Relaxed structures from a DFT study of the reaction Si-O + NH3 → Si-NH2 + H-O of one molecule with one Si-O bond in amorphous ZrSiO4

They can include metastable forms, forms that only their symmetry keeps from distorting, and reference structures, such as a clean host or a free molecule. Many lattices were held, and may come from another functional. Learned potentials proposed many of the starting structures, and made any amorphous part.

A cell of the film with the gas or its products, at a minimum along the reaction's path (3 H, 1 N, 72 O, 18 Si and 18 Zr atoms), relaxed in r2SCAN+rVV10:
112
Lattice="11.027 0.1144 0.3811 0.112 11.259 0.0168 0.3667 0.0094 11.611" pbc="T T T"
Zr 6.872 9.535 0.289
Zr 1.89 8.074 0.553
Zr 9.814 7.72 0.743
O 3.161 1.868 0.793
O 6.402 1.698 0.936
O 2.268 4.18 0.954
Zr 10.266 1.596 1.134
Si 9.02 4.36 1.102
O 10.016 5.657 1.052
O 3.853 7.177 1.06
O 4.982 9.967 1.068
Zr 3.437 11.028 1.428
O 7.56 4.941 1.488
O 7.931 8.306 1.514
O 1.167 6.603 1.75
O 0.267 0.148 1.89
O 11.09 8.992 1.893
O 10.056 3.497 2.077
O 7.182 10.628 2.101
Si 7.069 0.977 2.194
O 2.704 9.343 2.222
Zr 0.627 4.823 2.253
O 8.624 1.381 2.506
O 5.221 4.329 2.485
Zr 3.531 3.268 2.578
Si 6.498 5.327 2.68
O 6.006 6.876 2.763
Zr 4.332 8.132 2.845
O 4.12 1.108 2.894
O 1.41 2.802 3.016
Si 11.009 10.117 3.046
O 2.542 4.939 3.467
O 9.421 10.139 3.469
O 8.978 7.312 3.638
Zr 7.64 8.881 3.584
O 6.539 1.377 3.727
O 5.465 9.387 3.867
O 7.457 5.088 4.013
O 0.747 9.748 4.087
Si 4.975 1.356 4.257
O 10.223 5.088 4.301
O 3.311 7.371 4.306
Si 0.948 2.122 4.441
Si 8.794 5.94 4.444
Zr 8.773 0.617 4.543
O 10.538 1.514 4.644
O 4.465 2.854 4.634
Si 2.818 5.907 4.746
O 2.181 1.15 4.858
O 7.472 10.434 5.173
O 6.977 7.971 5.371
O 4.744 0.376 5.493
O 1.342 6.061 5.465
O 0.816 3.26 5.601
O 3.929 5.285 5.722
Si 0.296 9.789 5.663
Zr 5.699 9.618 5.952
O 8.787 6.06 6.081
O 9.822 10.51 6.084
O 8.256 1.387 6.322
O 0.321 8.312 6.314
Zr 2.798 0.334 6.546
Zr 10.525 4.772 6.485
Zr 4.722 3.748 6.623
O 1.166 10.774 6.581
O 3.739 9.777 6.702
O 6.635 3.31 6.846
Si 1.061 6.981 6.841
Zr 7.405 7.249 7.254
Si 7.991 2.607 7.367
O 9.235 3.619 7.412
O 3.552 2.218 7.492
O 5.527 8.092 7.453
O 2.459 7.149 7.555
Zr 8.504 10.814 7.619
O 6.396 10.874 7.711
O 11.032 6.079 7.924
O 8.292 8.825 7.918
O 4.796 4.579 8.41
Zr 3.683 8.464 8.416
O 7.96 1.663 8.709
O 7.018 5.94 8.741
O 2.009 9.492 8.949
O 9.908 10.892 8.979
O 2.501 0.714 9.142
Si 3.622 1.914 9.104
Si 5.813 11.046 9.238
O 5.091 1.317 9.46
Si 5.963 4.951 9.471
O 4.669 9.994 9.461
H 9.292 7.66 9.702
H 10.036 6.233 9.916
Si 2.026 10.662 10.003
O 3.219 3.113 10.087
O 6.719 3.656 10.064
H 8.432 6.403 10.274
N 9.347 6.861 10.342
O 7.057 11.022 10.315
O 3.651 7.641 10.36
Si 10.038 10.783 10.552
O 0.54 11.018 10.595
Zr 7.623 2.088 10.722
O 5.296 5.61 10.798
O 0.801 7.749 10.903
O 6.292 8.005 11.086
Si 4.946 7.117 11.207
O 9.38 9.456 11.188
O 9.242 0.761 11.387
O 1.088 2.358 11.391
O 2.769 10.326 11.409
O 9.17 3.271 11.536
Si 2.575 2.906 11.565

A cell of the film after the reaction (3 H, 1 N, 72 O, 18 Si and 18 Zr atoms), relaxed in r2SCAN+rVV10:
112
Lattice="11.027 0.1144 0.3811 0.112 11.259 0.0168 0.3667 0.0094 11.611" pbc="T T T"
Zr 6.925 9.457 0.28
Si 8.678 4.857 0.421
Zr 1.855 8.122 0.477
O 3.072 1.875 0.798
O 6.359 1.659 0.906
O 2.19 4.176 0.941
Zr 10.254 1.612 0.964
Zr 9.913 7.572 0.965
O 7.26 5.196 1.112
O 3.754 7.173 1.057
O 4.995 9.944 1.075
O 9.906 5.436 1.368
Zr 3.462 11.039 1.391
O 7.985 8.264 1.546
O 0.894 6.681 1.643
O 0.245 0.24 1.826
O 11.106 9.101 1.835
O 7.222 10.61 2.057
Si 7.079 0.962 2.152
O 2.682 9.383 2.182
O 10.479 3.181 2.275
Zr 0.62 4.828 2.276
O 5.206 4.334 2.423
O 8.627 1.403 2.452
Si 6.442 5.389 2.505
Zr 3.52 3.296 2.568
O 5.926 6.911 2.746
Zr 4.312 8.194 2.828
O 4.091 1.11 2.885
Si 11.028 10.214 2.994
H 10.351 2.743 3.15
O 1.574 2.939 3.264
O 2.59 5.139 3.331
O 9.446 10.185 3.457
O 9.063 7.327 3.62
Zr 7.678 8.903 3.574
O 6.536 1.342 3.689
O 7.544 5.079 3.702
O 5.492 9.425 3.844
O 0.783 9.88 4.035
Si 4.97 1.349 4.235
O 10.232 5.031 4.306
Si 8.807 5.905 4.327
O 3.305 7.487 4.348
Zr 8.778 0.664 4.51
O 10.534 1.702 4.589
Si 0.985 2.183 4.587
O 4.483 2.858 4.609
Si 2.815 5.991 4.697
O 2.166 1.151 4.963
O 7.514 10.457 5.184
O 6.983 7.974 5.312
O 1.327 6.069 5.418
O 4.745 0.374 5.48
Si 0.324 9.848 5.608
O 3.904 5.3 5.659
O 0.792 3.254 5.793
Zr 5.717 9.612 5.928
O 8.672 5.971 5.968
O 9.881 10.642 6.036
O 0.283 8.338 6.172
O 8.261 1.447 6.28
Zr 10.454 4.781 6.5
Zr 2.833 0.308 6.607
Zr 4.698 3.777 6.591
O 1.205 10.734 6.609
O 3.762 9.75 6.683
O 6.609 3.328 6.811
Si 1.003 7.021 6.761
Zr 7.404 7.228 7.204
Si 7.954 2.625 7.361
O 5.521 8.052 7.404
O 3.616 2.215 7.51
O 9.178 3.657 7.481
O 2.383 7.185 7.517
Zr 8.494 10.826 7.547
O 6.381 10.872 7.693
O 8.272 8.842 7.761
O 10.929 6.167 7.851
O 4.827 4.641 8.361
Zr 3.675 8.434 8.376
O 7.909 1.639 8.675
O 7.035 6.002 8.777
O 2.012 9.489 8.936
O 9.875 10.827 8.929
O 2.52 0.72 9.127
Si 3.663 1.912 9.119
Si 5.818 11.003 9.231
O 4.657 9.964 9.423
O 5.114 1.283 9.509
Si 5.971 4.985 9.46
O 6.742 3.682 10.032
Si 2.002 10.672 9.974
O 3.282 3.123 10.094
H 9.976 6.046 10.15
H 8.378 6.393 10.322
O 3.619 7.644 10.343
O 7.048 10.958 10.312
Si 9.993 10.71 10.505
O 0.498 11.021 10.539
Zr 7.566 2.052 10.692
O 5.23 5.594 10.775
N 9.225 6.139 10.841
O 0.718 7.686 10.901
O 6.256 7.956 11.134
O 1.055 2.404 11.206
Si 4.892 7.095 11.219
O 9.372 9.386 11.176
O 9.186 0.744 11.277
O 2.741 10.33 11.381
Si 2.531 2.921 11.528
O 9.119 3.286 11.609

A cell of the film with the gas or its products, at a minimum along the reaction's path (3 H, 1 N, 72 O, 18 Si and 18 Zr atoms), relaxed in r2SCAN+rVV10:
112
Lattice="11.027 0.1144 0.3811 0.112 11.259 0.0168 0.3667 0.0094 11.611" pbc="T T T"
Zr 6.833 9.541 0.315
Zr 1.796 8.161 0.578
Si 8.82 4.507 0.755
O 4.994 10.334 0.816
O 6.325 1.704 0.942
O 3.018 1.849 0.857
Zr 9.798 7.734 0.943
Zr 10.12 1.684 1.007
O 2.2 4.174 1.026
O 3.62 7.096 1.119
O 7.369 4.827 1.381
Zr 3.413 11.054 1.461
O 0.592 6.482 1.564
O 7.853 8.33 1.605
O 0.103 0.251 1.837
O 9.995 3.88 1.781
O 11.152 9.019 2.149
O 7.15 10.662 2.14
Si 7.039 1.017 2.185
Zr 0.556 4.707 2.343
O 2.786 9.306 2.255
O 5.109 4.152 2.435
O 8.587 1.487 2.487
Zr 3.423 3.186 2.635
Si 6.369 5.166 2.609
O 5.812 6.683 2.749
O 4.123 1.114 2.915
O 1.258 2.782 3.046
Zr 4.228 7.955 2.954
Si 10.958 10.29 3.132
O 2.51 4.919 3.515
O 8.81 7.175 3.605
Zr 7.566 8.899 3.629
O 9.374 10.155 3.56
O 6.535 1.413 3.74
O 5.391 9.301 3.821
O 7.342 4.904 3.923
H 0.904 8.037 4.202
O 0.734 10.104 4.2
Si 4.976 1.372 4.276
O 10.104 5.01 4.34
Si 8.611 5.796 4.42
H 11.022 6.805 4.415
O 3.076 7.328 4.391
Si 0.854 2.11 4.505
Zr 8.655 0.667 4.568
O 10.454 1.495 4.663
O 4.449 2.84 4.712
O 2.194 1.231 4.817
Si 2.826 5.793 4.864
N 11.2 7.592 5.03
H 10.345 8.145 4.992
O 7.377 10.442 5.183
O 6.891 7.964 5.366
O 4.722 0.349 5.465
O 0.69 3.222 5.663
O 4.133 5.318 5.656
O 1.456 5.739 5.728
O 8.557 5.927 6.046
Zr 5.61 9.607 5.978
O 9.725 10.633 6.141
Si 11.303 10.288 6.195
O 8.149 1.464 6.321
Zr 2.81 0.446 6.546
Zr 10.443 4.823 6.542
Si 0.891 7.197 6.582
O 0.515 8.804 6.594
O 0.918 0.039 6.666
Zr 4.737 3.771 6.688
O 3.608 9.832 6.692
O 6.633 3.407 6.932
Zr 7.309 7.23 7.279
Si 7.975 2.651 7.417
O 2.291 7.266 7.427
O 5.402 8.089 7.437
O 9.226 3.636 7.54
O 3.616 2.182 7.607
O 10.711 6.451 7.654
Zr 8.383 10.844 7.669
O 6.256 10.903 7.698
O 8.135 8.869 7.828
O 4.731 4.656 8.441
Zr 3.507 8.452 8.395
O 7.902 1.645 8.709
O 6.941 6.011 8.821
O 1.918 9.569 8.974
O 9.807 10.813 9.013
Si 3.646 1.903 9.232
Si 5.734 10.977 9.256
O 2.493 0.765 9.351
Si 5.899 4.999 9.525
O 4.556 9.973 9.458
O 5.112 1.28 9.61
O 6.627 3.663 10.064
Si 1.938 10.69 10.076
O 3.265 3.144 10.176
O 7.065 10.896 10.214
O 3.528 7.654 10.397
Si 9.949 10.713 10.583
Zr 7.444 2.03 10.688
O 5.194 5.616 10.853
O 0.674 7.973 10.982
O 11.457 11.197 10.999
Si 4.787 7.099 11.285
O 6.112 8.018 11.317
O 9.337 9.371 11.258
O 9.091 0.682 11.404
O 1.018 2.417 11.357
O 9.052 3.173 11.441
O 2.619 10.258 11.501
Si 2.506 2.931 11.598
O 9.739 5.93 11.842

A cell of the film with the gas or its products, at a minimum along the reaction's path (3 H, 1 N, 72 O, 18 Si and 18 Zr atoms), relaxed in r2SCAN+rVV10:
112
Lattice="11.027 0.1144 0.3811 0.112 11.259 0.0168 0.3667 0.0094 11.611" pbc="T T T"
Zr 6.808 9.527 0.384
Zr 1.756 8.13 0.468
Zr 9.793 7.777 0.6
Si 8.81 4.602 0.826
O 3.026 1.871 0.877
O 6.259 1.725 1.015
Zr 10.083 1.83 1.132
O 2.213 4.204 1.097
O 0.596 6.451 1.096
O 3.632 7.133 1.131
O 4.89 9.934 1.213
O 7.403 4.958 1.53
Zr 3.339 11.029 1.47
O 7.946 8.357 1.585
O 10.022 4.051 1.839
O 11.005 9 1.951
O 7.133 10.691 2.144
O 11.084 0.358 2.206
O 2.57 9.323 2.218
Si 6.983 1.039 2.258
O 5.077 4.303 2.501
Zr 0.592 4.983 2.459
O 8.524 1.541 2.583
Zr 3.41 3.249 2.659
Si 6.346 5.302 2.71
O 5.858 6.86 2.782
Zr 4.264 8.174 2.851
O 4.003 1.084 2.971
Si 10.889 10.224 3.011
O 1.258 2.892 3.137
N 0.469 7.005 3.549
H 1.264 7.643 3.463
H 10.709 7.567 3.465
O 9.323 10.162 3.507
O 2.516 5.018 3.553
O 8.781 7.193 3.729
Zr 7.574 8.878 3.659
O 6.439 1.383 3.798
O 5.423 9.383 3.915
O 0.671 9.878 4.05
O 7.238 5.019 4.079
Si 4.873 1.357 4.323
O 3.212 7.433 4.348
O 10.016 4.958 4.456
Si 8.587 5.816 4.543
H 0.237 7.028 4.535
Zr 8.691 0.639 4.593
Si 0.839 2.16 4.556
O 10.476 1.482 4.693
O 4.377 2.861 4.696
Si 2.87 5.938 4.858
O 2.12 1.245 4.971
O 7.402 10.467 5.25
O 6.911 8.001 5.454
O 4.658 0.387 5.569
O 0.643 3.25 5.743
O 4.099 5.377 5.716
O 1.474 5.939 5.738
Zr 5.633 9.63 6.012
Si 11.287 9.937 6.026
O 9.754 10.442 6.107
O 8.582 5.977 6.178
O 0.444 8.306 6.208
O 8.277 1.41 6.395
Zr 2.724 0.355 6.642
Zr 10.372 4.775 6.641
O 1.081 10.824 6.581
Zr 4.712 3.768 6.665
O 3.655 9.774 6.716
O 6.595 3.282 6.874
Si 1.03 6.986 6.971
Zr 7.327 7.26 7.365
Si 7.927 2.59 7.462
O 5.451 8.126 7.525
O 3.519 2.26 7.565
O 9.139 3.625 7.623
Zr 8.439 10.797 7.644
O 2.351 7.154 7.814
O 6.322 10.888 7.782
O 10.846 6.215 7.95
O 8.226 8.844 7.974
O 4.764 4.568 8.462
Zr 3.624 8.53 8.469
O 7.814 1.628 8.774
O 6.928 5.991 8.851
O 1.989 9.653 8.885
O 9.818 10.957 9.011
O 2.44 0.817 9.233
Si 3.58 1.995 9.186
Si 5.746 11.076 9.308
O 4.598 10.034 9.542
O 5.04 1.358 9.552
Si 5.892 4.978 9.559
Si 1.937 10.739 10.027
O 3.183 3.177 10.196
O 6.641 3.683 10.157
O 3.553 7.706 10.432
O 6.951 11.033 10.428
Si 9.949 10.813 10.583
O 0.449 11.073 10.588
O 0.701 8.149 10.743
Zr 7.448 2.048 10.776
O 5.143 5.618 10.852
O 9.258 9.446 11.138
Si 4.807 7.109 11.308
O 6.153 7.998 11.27
O 1 2.437 11.439
O 2.673 10.347 11.431
O 9.14 0.763 11.459
O 9.008 3.207 11.603
Si 2.49 2.969 11.657
O 9.631 5.946 11.671

A cell of the film after the reaction (3 H, 1 N, 72 O, 18 Si and 18 Zr atoms), relaxed in r2SCAN+rVV10:
112
Lattice="11.027 0.1144 0.3811 0.112 11.259 0.0168 0.3667 0.0094 11.611" pbc="T T T"
Zr 6.742 9.543 0.349
Zr 1.722 8.196 0.54
O 2.975 1.876 0.811
Si 8.873 4.622 0.814
Zr 9.735 7.823 0.862
O 6.228 1.749 0.955
O 2.158 4.22 1.04
O 3.579 7.234 1.038
Zr 10.067 1.855 1.106
O 4.855 9.984 1.17
O 7.403 4.99 1.375
O 0.61 6.577 1.535
Zr 3.304 11.056 1.458
O 7.807 8.362 1.631
O 10.056 4.031 1.838
O 0.074 0.335 1.869
O 11.021 9.1 2.046
O 7.117 10.737 2.11
Si 6.958 1.083 2.208
O 2.575 9.376 2.28
O 5.154 4.186 2.359
O 8.486 1.607 2.535
Zr 3.445 3.247 2.54
Zr 0.638 4.987 2.625
Si 6.34 5.28 2.56
O 5.736 6.786 2.631
Zr 4.269 8.178 2.815
O 3.994 1.111 2.92
O 1.291 2.946 3.108
Si 10.888 10.329 3.086
O 2.748 5.049 3.434
O 9.308 10.295 3.539
O 6.412 1.445 3.749
O 8.892 7.307 3.698
Zr 7.584 9 3.661
O 5.411 9.426 3.847
O 7.29 5.068 3.885
O 0.641 10.032 4.144
H 1.444 7.41 4.151
Si 4.846 1.417 4.281
O 9.941 4.972 4.382
Si 8.557 5.906 4.422
O 3.378 7.352 4.39
Si 0.808 2.234 4.503
Zr 8.594 0.785 4.593
N 0.769 6.78 4.602
O 10.374 1.7 4.689
O 4.31 2.896 4.65
H 10.886 7.28 4.689
Si 3.435 5.774 4.75
O 2.041 1.291 4.934
O 7.351 10.538 5.23
O 4.919 5.457 5.313
O 6.881 8.055 5.356
O 4.622 0.417 5.496
O 0.652 3.428 5.63
H 1.873 4.356 5.833
O 2.669 4.947 6.002
Zr 5.563 9.674 5.96
O 8.459 5.985 6.069
Si 11.178 10.187 6.099
O 9.686 10.789 6.116
O 8.074 1.532 6.361
Si 0.859 7.211 6.379
Zr 10.134 4.736 6.545
Zr 2.723 0.453 6.605
Zr 4.616 3.962 6.631
O 11.056 8.71 6.729
O 3.601 9.87 6.699
O 1.036 10.994 6.679
O 6.419 3.315 7.035
O 2.292 7.379 7.053
Zr 7.192 7.276 7.271
O 5.328 8.11 7.406
Si 7.775 2.624 7.516
O 11.016 6.168 7.498
O 3.483 2.291 7.555
Zr 8.328 10.853 7.642
O 9.003 3.649 7.693
O 6.219 10.914 7.737
O 8.085 8.884 7.83
Zr 3.446 8.454 8.323
O 4.665 4.834 8.404
O 7.774 1.588 8.777
O 6.939 6.033 8.82
O 1.859 9.529 8.922
O 9.704 10.864 9.033
O 2.392 0.755 9.185
Si 3.519 1.959 9.159
Si 5.638 11.018 9.274
O 4.48 9.965 9.413
Si 5.856 5.045 9.502
O 4.954 1.3 9.562
O 6.557 3.675 10.017
Si 1.889 10.684 9.999
O 3.138 3.174 10.138
O 3.465 7.622 10.289
O 6.871 10.971 10.367
Si 9.897 10.793 10.603
Zr 7.434 2.109 10.749
O 5.177 5.645 10.857
O 0.626 8.034 10.911
O 11.435 11.162 10.958
Si 4.738 7.146 11.204
O 6.067 8.069 11.173
O 9.243 9.454 11.262
O 9.103 0.793 11.429
O 0.959 2.435 11.361
O 2.629 10.305 11.42
O 9.028 3.26 11.536
Si 2.436 2.989 11.601
O 9.763 6.005 11.782

A cell of the film with the gas or its products, at a minimum along the reaction's path (3 H, 1 N, 72 O, 18 Si and 18 Zr atoms), relaxed in r2SCAN+rVV10:
112
Lattice="11.027 0.1144 0.3811 0.112 11.259 0.0168 0.3667 0.0094 11.611" pbc="T T T"
Zr 6.732 9.648 0.279
Zr 1.732 8.19 0.514
O 5.259 8.202 0.516
O 5.04 10.792 0.588
Si 8.814 4.631 0.676
O 3.022 1.969 0.79
O 6.372 1.882 0.889
O 2.162 4.251 0.938
Zr 10.098 1.855 0.992
Zr 9.75 7.861 0.954
O 3.309 6.814 1.123
O 7.366 4.847 1.348
Zr 3.402 11.172 1.334
O 0.478 6.587 1.467
O 7.759 8.409 1.559
O 10.016 4.011 1.675
O 0.073 0.369 1.78
O 11.154 9.133 2.041
O 2.89 9.342 2.019
Si 7.014 1.144 2.141
O 7.168 10.792 2.055
Zr 0.578 4.863 2.303
O 8.557 1.633 2.478
O 5.154 4.139 2.459
Zr 3.396 3.279 2.562
Si 6.414 5.159 2.613
O 5.812 6.638 2.746
Zr 4.344 8.006 2.698
O 4.011 1.21 2.893
O 1.286 2.854 3.022
Si 10.946 10.374 3.031
O 2.456 5.053 3.416
O 8.925 7.29 3.438
Zr 7.607 9.001 3.536
O 9.365 10.275 3.463
O 6.457 1.481 3.687
O 5.444 9.372 3.681
O 7.457 4.995 3.89
O 0.732 10.102 4.064
Si 4.899 1.442 4.239
O 10.166 5.077 4.243
O 3.226 7.47 4.222
Si 8.736 5.935 4.286
Zr 8.663 0.762 4.503
Si 0.855 2.226 4.484
O 10.421 1.671 4.678
O 4.379 2.908 4.7
Si 2.727 6.026 4.702
O 2.092 1.267 4.904
O 7.378 10.514 5.121
O 6.9 8.001 5.22
O 4.649 0.37 5.396
O 1.237 6.193 5.386
O 0.774 3.4 5.61
O 3.817 5.389 5.687
Zr 5.612 9.649 5.847
O 8.717 6.128 5.914
Si 11.268 10.124 6.015
O 9.758 10.711 6.062
O 8.054 1.499 6.246
O 0.278 8.488 6.169
Zr 10.44 4.893 6.451
Zr 2.768 0.409 6.556
Zr 4.603 3.883 6.64
O 1.101 10.919 6.638
Si 0.947 7.141 6.749
O 3.693 9.837 6.72
O 6.514 3.461 6.861
Zr 7.356 7.276 7.079
Si 7.879 2.723 7.302
O 9.141 3.706 7.309
O 5.461 8.097 7.34
O 3.573 2.266 7.515
O 2.346 7.253 7.486
O 6.275 10.927 7.636
Zr 8.39 10.916 7.577
O 8.194 8.911 7.654
O 10.874 6.281 7.814
O 4.659 4.8 8.411
Zr 3.635 8.473 8.394
O 7.896 1.763 8.628
O 7.008 5.939 8.551
O 2.003 9.541 8.909
O 9.733 10.795 8.997
O 2.502 0.739 9.112
Si 3.619 1.936 9.121
Si 5.791 11.026 9.206
Si 5.918 5.089 9.392
O 5.062 1.288 9.501
O 4.765 9.866 9.488
H 8.259 8.4 9.597
H 6.733 7.834 9.714
O 6.536 3.737 10.014
Si 1.936 10.713 9.96
O 3.223 3.158 10.079
O 7.129 11.034 10.153
N 7.549 8.092 10.266
O 3.518 7.704 10.421
O 0.457 11.154 10.458
Zr 7.468 2.144 10.627
Si 9.946 10.836 10.569
O 5.465 5.947 10.716
H 7.873 7.211 10.678
O 0.598 8.047 10.915
O 9.156 0.88 11.32
O 1.009 2.463 11.272
O 9.06 3.328 11.326
Si 4.645 7.109 11.438
O 9.368 9.591 11.41
O 2.636 10.368 11.378
Si 2.482 3.005 11.52
O 9.618 6.089 11.757

A cell of the film with the gas or its products, at a minimum along the reaction's path (3 H, 1 N, 72 O, 18 Si and 18 Zr atoms), relaxed in r2SCAN+rVV10:
112
Lattice="11.027 0.1144 0.3811 0.112 11.259 0.0168 0.3667 0.0094 11.611" pbc="T T T"
Zr 6.964 9.484 0.347
Zr 1.83 8.205 0.509
Si 8.872 4.527 0.72
O 5.455 8.062 0.7
O 2.981 1.898 0.822
Zr 9.901 7.704 0.81
O 6.342 1.882 0.932
Zr 10.145 1.772 0.997
O 2.188 4.202 1
O 3.343 6.829 1.104
Zr 3.442 11.138 1.317
O 7.445 4.825 1.407
O 0.503 6.523 1.472
O 8.014 8.309 1.583
O 0.195 8.975 1.592
O 0.173 0.314 1.8
O 10.062 3.937 1.753
O 3.011 9.348 2.041
O 7.064 10.758 1.966
Si 7.023 1.11 2.135
Zr 0.599 4.813 2.372
O 8.584 1.532 2.474
O 5.198 4.083 2.485
Zr 3.429 3.237 2.598
Si 6.483 5.066 2.679
Zr 4.415 7.883 2.748
O 4.075 1.126 2.861
O 5.891 6.545 2.872
Si 11.002 10.303 3.009
O 1.355 2.823 3.113
O 2.507 5.037 3.441
O 9.413 10.219 3.393
O 8.957 7.189 3.611
Zr 7.717 8.874 3.592
O 5.546 9.263 3.606
O 6.492 1.417 3.693
O 7.511 4.86 3.958
O 0.758 10.001 4.055
Si 4.933 1.371 4.24
O 3.316 7.403 4.309
O 10.209 4.993 4.351
Si 8.758 5.816 4.413
Zr 8.719 0.694 4.49
Si 0.915 2.164 4.563
O 10.496 1.591 4.702
O 4.412 2.831 4.711
Si 2.772 5.96 4.766
O 2.174 1.234 4.992
O 7.445 10.426 5.003
O 4.654 0.266 5.349
O 6.955 7.939 5.29
O 1.282 6.148 5.441
Si 0.278 9.959 5.636
O 0.815 3.329 5.696
O 3.818 5.273 5.757
Zr 5.624 9.535 5.763
O 8.713 6.005 6.041
O 9.782 10.637 6.052
O 8.105 1.471 6.214
O 0.317 8.445 6.2
O 3.656 9.676 6.547
Zr 2.85 0.301 6.613
Zr 10.482 4.816 6.552
O 1.142 10.884 6.622
Zr 4.668 3.794 6.712
O 6.6 3.479 6.811
Si 0.974 7.102 6.793
Zr 7.425 7.27 7.196
Si 7.909 2.675 7.301
O 6.339 10.783 7.327
O 9.204 3.613 7.402
O 5.488 8.083 7.38
O 2.361 7.232 7.562
Zr 8.394 10.906 7.556
O 3.818 2.1 7.657
O 8.299 8.882 7.754
O 10.917 6.241 7.876
H 5.59 10.669 7.992
Zr 3.649 8.505 8.338
O 4.795 4.81 8.411
O 7.822 1.696 8.597
O 7.082 6.073 8.757
O 2.023 9.596 8.891
O 4.529 10.389 8.997
O 9.753 10.909 8.97
O 2.43 0.847 9.282
Si 3.731 1.857 9.288
H 7.25 9.114 9.278
Si 6.002 5.102 9.466
H 5.999 8.222 9.746
O 5.093 1.26 9.952
O 6.647 3.739 10.006
N 6.503 9.071 9.98
Si 1.927 10.738 9.978
O 3.283 3.176 10.129
Si 5.64 10.796 10.125
O 3.793 7.918 10.45
O 7.237 11.222 10.373
Si 9.923 10.787 10.537
Zr 7.449 2.07 10.64
O 5.433 5.853 10.807
O 0.779 7.954 10.842
O 11.46 11.166 10.903
O 9.362 9.399 11.186
O 1.019 2.455 11.278
O 9.174 0.764 11.415
O 9.103 3.204 11.411
O 2.632 10.356 11.404
Si 2.496 2.988 11.537
Si 4.776 7.119 11.491
O 9.736 5.936 11.726
O 5.281 10.609 11.759

A cell of the film after the reaction (3 H, 1 N, 72 O, 18 Si and 18 Zr atoms), relaxed in r2SCAN+rVV10:
112
Lattice="11.027 0.1144 0.3811 0.112 11.259 0.0168 0.3667 0.0094 11.611" pbc="T T T"
Zr 6.975 9.515 0.299
Zr 1.85 8.223 0.52
Si 8.87 4.511 0.734
O 5.466 8.098 0.701
O 3.038 1.885 0.843
O 6.33 1.845 0.937
Zr 9.904 7.695 0.852
Zr 10.155 1.758 1.001
O 2.219 4.183 1.02
O 3.365 6.841 1.132
Zr 3.581 11.133 1.268
O 7.448 4.811 1.43
O 0.502 6.507 1.504
O 8.014 8.353 1.576
O 0.211 8.976 1.615
O 0.123 0.321 1.83
O 10.065 3.912 1.759
O 3.075 9.375 2.028
O 7.011 10.738 1.996
Si 7.013 1.094 2.158
Zr 0.61 4.789 2.368
O 8.577 1.506 2.478
O 5.193 4.125 2.508
Zr 3.447 3.222 2.631
Si 6.487 5.096 2.695
Zr 4.42 7.91 2.777
O 4.093 1.092 2.918
O 5.931 6.595 2.876
Si 10.993 10.301 3.027
O 1.382 2.786 3.131
O 9.403 10.206 3.42
O 2.491 5.01 3.466
O 8.944 7.21 3.59
Zr 7.682 8.891 3.592
O 6.502 1.427 3.718
O 5.508 9.284 3.712
O 7.511 4.885 3.98
O 0.76 10.005 4.067
Si 4.948 1.378 4.29
O 10.213 5.015 4.34
O 3.267 7.4 4.277
Si 8.765 5.845 4.409
Zr 8.734 0.695 4.507
Si 0.942 2.153 4.591
O 10.507 1.599 4.744
O 4.414 2.851 4.716
Si 2.757 5.961 4.768
O 7.445 10.442 5.036
O 2.197 1.229 5.056
O 6.964 7.952 5.317
O 4.75 0.35 5.497
O 1.278 6.149 5.466
Si 0.284 9.956 5.644
O 0.843 3.345 5.699
O 3.827 5.308 5.76
Zr 5.665 9.565 5.851
O 8.738 6.047 6.036
O 9.794 10.652 6.068
O 8.089 1.462 6.238
O 0.299 8.442 6.203
Zr 10.515 4.844 6.529
O 3.663 9.675 6.529
O 1.136 10.872 6.643
Zr 2.84 0.278 6.685
Zr 4.66 3.826 6.72
O 6.587 3.457 6.836
Si 0.97 7.114 6.817
Zr 7.446 7.279 7.205
H 5.896 0.501 7.306
Si 7.934 2.7 7.298
O 9.217 3.643 7.348
O 5.51 8.104 7.408
O 6.362 10.883 7.537
O 3.818 2.126 7.648
O 2.354 7.25 7.579
Zr 8.486 10.951 7.624
O 8.263 8.947 7.743
O 10.908 6.251 7.888
O 4.804 4.825 8.427
Zr 3.646 8.529 8.373
O 7.908 1.742 8.611
O 7.103 6.057 8.747
O 1.956 9.584 8.906
O 9.873 10.919 8.99
O 4.374 10.334 9.09
H 7.273 9.055 9.239
O 2.431 0.86 9.257
Si 3.751 1.856 9.274
Si 6.018 5.103 9.481
H 5.991 8.204 9.713
O 5.156 1.243 9.827
N 6.509 9.049 9.922
Si 5.688 10.751 9.943
O 6.644 3.731 10.026
Si 1.964 10.739 9.99
O 3.328 3.153 10.157
O 7.293 11.196 10.263
O 3.782 7.889 10.468
Zr 7.443 2.048 10.642
Si 9.979 10.779 10.565
O 0.474 11.072 10.585
O 5.475 5.878 10.819
O 0.786 7.937 10.881
O 9.39 9.387 11.174
O 1.056 2.439 11.307
O 9.173 0.737 11.429
O 9.094 3.19 11.422
O 2.67 10.365 11.422
Si 4.792 7.13 11.512
Si 2.534 2.965 11.563
O 5.359 10.634 11.644
O 9.735 5.93 11.758
